Computed values

Ti₂Rh₈Zn₃InGa₂ (I4/mmm)
functional: GGA-PBEsol
density of states within about 0.4 eV of the Fermi level: 0.254 states/eV per atom
energy of mixing from TiRh4Zn2Ga and TiRh4In2Ga in the P4/mmm structure: 5.277 meV/atom